## bare a-Al₂O₃, ligand transfer O* + NbF5 → O-NbF4* + F*, which hands F to a top Al atom (originally bonded to 3 O), 1.11 nm² slab cell
transition-state theory on ωB97M-V//r²SCAN+rVV10 results
remark: not checked against measurements; a higher saddle may lie on the way; a ligand has nearly transferred in the adsorbed state; one patch of a glass that a learned potential made; other bonds change too
base-10 logarithm of the forward rate constant in s⁻¹ at 150 °C, with the adsorbed state as the initial state: 8.5
base-10 logarithm of the forward rate constant in s⁻¹ at 250 °C, with the adsorbed state as the initial state: 9.5
base-10 logarithm of the forward rate constant in s⁻¹ at 350 °C, with the adsorbed state as the initial state: 10.2

## amorphous InGaZnO₄ generated with a cooling rate of 270 K/ps, In atom (with a share of the trapped electrons; neighbours O at 2.10, 2.13, 2.31 and 2.34 Å; nearest metal Zn at 2.85 Å; 2.83 Å from the defect) at interstitial H (charge -1; as a hydroxyl; nearest metals Zn at 2.5 Å, Ga at 2.6 Å, Zn at 2.6 Å, Ga at 2.8 Å and In at 2.8 Å)
HSE06 ΔSCF on r²SCAN geometries results
remark: not checked against measurements; a learned potential made the glass; it may ionize in a larger cell; metals trap two of the electrons, and in HSE06 such forms are almost never as stable as charge +1; without the cell's charged background, about 0.2 eV higher per unit of positive charge
In 3d binding energy relative to the average for indium in the defect-free film: -0.90 eV

## two-atom system of uncharged Sc and Zr in free space, spin treatment: unrestricted, state: lowest found
scalar-relativistic CCSD(T) results
remark: unlike r2SCAN's
N_α − N_β at R = 2.2 Å: 1

## c-Si, interstitial Re atom, charge state -1, S = 1, approximately T_d symmetry
r²SCAN on HSE06 geometries results
remark: sensitive to the k-mesh
total spin population on the Re atoms: 0.50 electrons
total spin population on the Si atoms: 1.50 electrons

## tetragonal (P42/nmc) Hf0.5Zr0.5O2 with Sm on 12.5% of the cation sites and compensating vacancies on 3.12% of the O sites, stress-free, one quasi-random Hf14Zr14Sm4O62 cell
PBEsol results
remark: not checked against measurements; the tetragonal cell is distorted, and is tetragonal only on average; nearer to cubic than to tetragonal
shortest edge length of the pseudo-cubic unit cell: 5.122 Å
intermediate-length cell edge in the pseudocubic setting: 5.136 Å
maximum pseudocubic lattice parameter: 5.137 Å

## rutile TiO2, (101) film at -2% biaxial strain, space group P21/c, the ideal rutile cell's axes, single domain at 0 K and fixed strain
LDA results
remark: the same calculation in r2SCAN+rVV10 missed its lab check; undoped rutile TiO2 comes out much too soft
relative permittivity normal to the film between −1 and +1 MV/cm: 212
change in out-of-plane polarization from 0 to 1 MV/cm: 18.70 μC/cm²
stored energy density at an out-of-plane field of 1 MV/cm: 8.74 J/cm³

## clean copper (111) surface, ordered monolayer of the sulfonic acid C4H10O3S (R-SO3H → RSO3* + ½ H2, R = butyl), 5.21 × 10¹⁴ molecules/cm², 2 per cell
optB88-vdW on rev-vdW-DF2 geometries results
remark: not checked against measurements; noisy by about 0.05 eV
WF of the uncoated surface: 5.08 eV

## single layer of SnS-type SnTe, subjected to +4% biaxial strain, after structural optimization of a polar input geometry
PBEsol results
remark: not checked against measurements
2D stress in the armchair direction (tensile positive): 1.65 N/m
σ_zigzag (2D, tension positive): 2.14 N/m

## a Si dangling bond (backed by one Ge, one O and one Si) with added F near the interface of HfO2/SiO2 on Si0.5Ge0.5(001) strained to Si, 0.4 Å into the Si0.5Ge0.5 from interface 4, the lower (001) face of Si0.5Ge0.5 against SiO2
HSE06 results
remark: one site in one model; shallow levels aren't counted; a lower structure may be missing
charge state stable throughout the band gap of Si₀.₅Ge₀.₅: 0.00 e

## two-atom system of uncharged Sc and Tl in free space, lowest state found, a positive value means Tl is the positive end of the dipole
scalar-relativistic r²SCAN results
permanent dipole moment (PDM) at R = 0.3 Å: 2.48 D
permanent dipole moment (PDM) at R = 0.35 Å: 2.76 D
permanent dipole moment (PDM) at R = 0.4 Å: -0.38 D
permanent dipole moment (PDM) at R = 0.45 Å: -1.75 D
permanent dipole moment (PDM) at R = 0.5 Å: -2.09 D
permanent dipole moment (PDM) at R = 0.6 Å: -4.84 D

## rutile (001) TiO₂/GeO₂ SL, 3/1 cation-layer stacking, stress-free Amm2 structure, axes of the ideal rutile cell, a ≤ b
LDA results
remark: the same calculation in PBEsol on the r2SCAN+rVV10 structure missed its lab check
optical dielectric constant ε_opt (E ∥ a): 6.38
ion-clamped dielectric constant along b: 6.38
optical permittivity ε_∞ along c: 7.59

## wurtzite ZnO, Sb-on-Zn substitution, defect charge +3, conc. 1E20 cm-3, temp. 300 K, relaxation-time approx., w/o free-carrier scattering
r²SCAN + T-matrix and Boltzmann transport results
remark: this method missed its lab check on dopants that give free carriers; the defect's scattering is probably a little low; the change in the bonds probably reaches beyond the atoms calculated
phonon frequency at 50% thermal conductivity accumulation: 2.0 THz
phonon mean free path ℓ at which the normalised accumulated κ is 50%: 64 nm

## Cr-doped monoclinic HfO₂ (P21/c) with Cr on 6.25% of cation sites and charge-compensating vacancies on 1.56% of O sites, 0 GPa, Hf₃₀Cr₂O₆₃ quasirandom supercell, single configuration
HSE06 results
remark: not checked against measurements
computed band gap (counting any defect levels): 4.09 eV

## wurtzite-type AlN with beryllium substituted on 16.7% and tin on 16.7% of the cation sites, single-domain, fully relaxed Al₃₂Be₈Sn₈N₄₈ supercell, one special quasi-random structure
HSE06 results
remark: not checked against measurements
e33 piezoelectric coefficient: 1.41 C m⁻²
e31 piezoelectric coefficient: -0.55 C m⁻²
e15 piezoelectric coefficient: -0.28 C m⁻²
piezoelectric modulus e31,f of a laterally clamped film: -0.98 C m⁻²

## alpha-quartz SiO₂ (space group P3₂21, no. 154), interstitial H atom adjacent to an interstitial F atom, charge 0, C1 symmetry, local vibrational mode: the highest of 3, mainly a stretch of O-H
r2SCAN results
mode kinetic energy fraction on the defect H: 0.94
squared amplitude of the normalised mass-weighted eigenvector on one O atom at a distance of 0.97 Å from the defect H: 0.06
tilt of the defect H atom's oscillation direction away from the c-axis: 79 degrees

## an adlayer of EtCp on Ru(10-15), 1.69 nm² cell
optB88-vdW//rev-vdW-DF2 results
remark: not checked against measurements
integral formation energy per adsorbate at 0.6 nm⁻², CH₄(g)/H₂(g) references: 4.37 eV
integral formation energy per adsorbate at 1.2 nm⁻², CH₄(g)/H₂(g) references: 4.42 eV
integral formation energy per adsorbate at 1.8 nm⁻², CH₄(g)/H₂(g) references: 4.44 eV
integral formation energy per adsorbate at 2.4 nm⁻², CH₄(g)/H₂(g) references: 4.47 eV
integral formation energy per adsorbate at 3.0 nm⁻², CH₄(g)/H₂(g) references: 4.94 eV
integral formation energy per adsorbate at 4.1 nm⁻², CH₄(g)/H₂(g) references: 5.63 eV

## TiN(111), with a full layer of O in the places of the next N, and H on one O in three, reaction O-H* + MoO2Cl2 → O-MoO2Cl* + HCl at a full inhibitor layer of trimethoxy(propyl)silane (bound by Si(nPr)(OMe)3 + H* → SiC5H13O2* + CH4O; 1.8 per nm²), less one molecule per cell,, 1.62 nm² cell, gas at 10 Pa
transition-state theory on r²SCAN+rVV10 results
remark: not checked against measurements; from a constrained structure, not a true saddle; the products lie above the transition state; with estimated vibrations
common logarithm of the net per-site reaction rate in s⁻¹ at 250 °C, competition from other reactions ignored: 4.2
common logarithm of the net per-site reaction rate in s⁻¹ at 400 °C, competition from other reactions ignored: 4.1
common logarithm of the net per-site reaction rate in s⁻¹ at 550 °C, competition from other reactions ignored: 4.0

## amorphous In-Ga-Zn oxide (In:Ga:Zn = 3:2:1), Ga atom (bonded to 5 O; 3.82 Å from the defect) at an O vacancy (charge +2; the missing O was bonded to 4 In; nearest metals In at 2.4 Å, In at 2.6 Å, In at 2.6 Å, In at 2.7 Å and Ga at 3.8 Å)
HSE06 on r²SCAN geometries results
remark: such values missed their lab check; a learned potential made the glass; the sign means little, as η is near 1
⁷¹Ga C_Q: -21.6 MHz

## orthorhombic NiPdTe (space group Pnma, no. 62), relaxed using the r2SCAN functional, b the shortest axis and a the longest
PBEsol results
areal ballistic conductance for transport normal to the (111) plane: 0.500 ×10¹⁵ S/m²

## a-In–Ga–Zn–O with cation ratio In:Ga:Zn = 1:3:2, In atom (with a share of the trapped electrons; neighbours O at 2.21, 2.28 and 2.37 Å; nearest metal Zn at 3.04 Å; 4.13 Å from the defect) at interstitial H (charge -1; as a hydroxyl; nearest metals Ga at 2.4 Å, Zn at 2.6 Å, In at 3.0 Å, Ga at 3.1 Å and Zn at 3.3 Å)
HSE06 ΔSCF on r²SCAN geometries results
remark: not checked against measurements; a learned potential made the glass; metals trap two of the electrons, and in HSE06 such forms are almost never as stable as charge +1; includes a lasting rearrangement of the glass; without the cell's charged background, about 0.2 eV higher per unit of positive charge
In 3d binding energy relative to the average for indium in the defect-free film: -0.42 eV

## amorphous Ga-Zn-O with Ga:Zn = 1:5, Zn atom (with a share of the trapped electrons; neighbours O at 1.94, 2.00 and 2.16 Å; nearest metal Zn at 2.54 Å; 3.7 Å from the defect) at interstitial H (charge -1; as a hydroxyl; nearest metals Zn at 2.4 Å, Zn at 2.4 Å, Zn at 2.6 Å, Zn at 2.6 Å and Zn at 3.3 Å)
r²SCAN ΔSCF results
remark: not checked against measurements; a learned potential made the glass; it may ionize in a larger cell; metals trap two of the electrons, and in HSE06 such forms are almost never as stable as charge +1; includes a lasting rearrangement of the glass; without the cell's charged background, about 0.2 eV higher per unit of positive charge
Zn 2p binding energy relative to the average for zinc in the defect-free film: -0.09 eV

## an isolated pair of neutral C and Hg atoms, lowest electronic state found, head-on collision, by centre-of-mass energy
scalar-relativistic MP2 results
remark: not checked against measurements
r_min(E = 1 eV): 1.683 Å
r_min(E = 3 eV): 1.548 Å
r_min(E = 10 eV): 1.345 Å
r_min(E = 30 eV): 1.125 Å
r_min(E = 100 eV): 0.876 Å
r_min(E = 300 eV): 0.667 Å

## SiHCl3 adsorbed on Rh(211)
detailed balance with unit sticking on rev-vdW-DF2 results
remark: this method missed its lab check on binding energies; some starts fell apart, so it may be short-lived
log10 of the desorption rate constant in s⁻¹ at 200 °C: 6.7
log10 of the desorption rate constant in s⁻¹ at 300 °C: 8.3
log10 of the desorption rate constant in s⁻¹ at 400 °C: 9.4

## Sn-substituted Pca2₁ HfO₂, 12.5% of cation sites, stress-free, single Hf₂₈Sn₄O₆₄ special quasirandom structure, collective polarization reversal through the nonpolar tetragonal intermediate
r²SCAN+rVV10 results
remark: not checked against measurements; the tetragonal structure is no minimum here, so the path may pass by others
polarization switching barrier: 78.3 meV per formula unit
energy difference between the reversed and initial states at fixed dopant positions: 0.2 meV per formula unit
spontaneous polarization P_s (half the switched charge along c): 51.0 μC/cm²

## hydrogenated amorphous carbon with 36 atomic percent hydrogen (simulated as C₉₆H₅₄), reaction C=C + HF → C(F)-CH of one molecule with one C=C bond, at one 1.37 Å bond picked for a low product, with the attacked C bonded to 1 H and 2 C, and the double bond's other C to 3 C at angles of 108° and 127° to the bond
rev-vdW-DF2 on r²SCAN+rVV10 geometries results
remark: the same calculation in r2SCAN+rVV10 missed its lab check on reaction energies; the glass is a bond-switching model
ΔE_rxn (vs. free molecule + empty glass, negative = favourable): -1.16 eV

## one Pt atom on substrate-free monolayer 1H-WSe₂ with one vacant W site
RPBE on r²SCAN+rVV10 geometries results
remark: the same calculation in r2SCAN+rVV10 missed its lab check
E_bind at the most favourable binding site, free-atom reference, positive when bound: 6.41 eV
saddle-point energy for passing through, measured from the free-atom limit: -6.30 eV
energy relative to an adatom on the pristine sheet at its deepest site: -4.67 eV
energy of the penetration transition state referenced to the adatom on the pristine sheet: -4.56 eV

## WSi2 (space group I4/mmm), Ti on W's site
r2SCAN results
remark: not checked against measurements; may not be converged with the cell's size
E_sol(Ti), μ_Ti = E_bulk(Ti), μ_W = E_bulk(W): -0.31 eV

## orthorhombic Ca₃Al₂Ge₂ (space group Immm, no. 71), r2SCAN-relaxed structure, a < b < c
r²SCAN + SOC + Boltzmann transport with a constant relaxation time results
remark: the same calculation in r2SCAN missed its lab check on Hall coefficients for a constant mean free path; a component's sign depends on the scattering that is assumed; so anisotropic that a polycrystal's value can lie far from the mean
low-field ordinary Hall constant at 295 K for a field applied along the a direction (positive if hole-like): 3.14 ×10⁻¹⁰ m³/C
initial slope dρ_H/dB of the ordinary Hall resistivity for B ∥ b at 295 K (negative if electron-like): -0.924 ×10⁻¹⁰ m³/C
normal Hall coefficient at 295 K in a weak magnetic field parallel to c (negative for n-type conduction): 4.67 ×10⁻¹⁰ m³/C
295 K ordinary Hall coeff. (low field, avg. over directions, − for electrons, + for holes): 2.29 ×10⁻¹⁰ m³/C

## m-ZrO₂(1̄11) hydroxylated with 4.5 bridging OH nm⁻², reaction O-H* + MoO2Cl2 → O-MoO2Cl* + HCl at a full inhibitor layer of ethanol (bound by EtOH + OH* → C2H5O* + H2O; 4.5 per nm²), less one molecule per cell,, lateral cell area 1.33 nm², under 10 Pa of gas
transition-state theory on ωB97M-V//r²SCAN+rVV10 results
remark: not checked against measurements; a higher saddle may lie on the way; an unconfirmed saddle; with estimated vibrations
Arrhenius activation energy of the surface reaction starting from the adsorbed state at 400 °C: 0.42 eV
log10 of the first-order rate constant for reaction of the adsorbed species, in s⁻¹, at 400 °C: 10.1
log10 of the probability of reaction per gas-surface collision at 400 °C: 0.0

## CHCHCHCHCO(ads) → CCHCHCHCO(ads) + H(ads) on the Co(0001) surface
rev-vdW-DF2 results
breaking C-H bond distance at the TS: 1.65 Å
absolute value of the transition-state imaginary frequency, frozen slab: 762 cm-1
net charge on the adsorbate at the saddle point (Bader partitioning): -1.25 e
zero-point vibrational energy correction to the forward reaction barrier: -0.12 eV

## CrB-type VB
LAK results
remark: not checked against measurements
spin-summed Fermi surface area: 22.4 Å⁻²
⟨v_F⟩: 4.73 ×10⁵ m/s
N(E_F): 0.278 states/(eV atom)

## Al(Me-amd)(C2H5) adsorbed on Al-terminated θ-CuAl2(001), Me-amd: N,N'-dimethylacetamidinate
rev-vdW-DF2 results
remark: this method missed its lab check
formation energy relative to Al(s), CH₄(g), NH₃(g) and H₂(g): 3.27 eV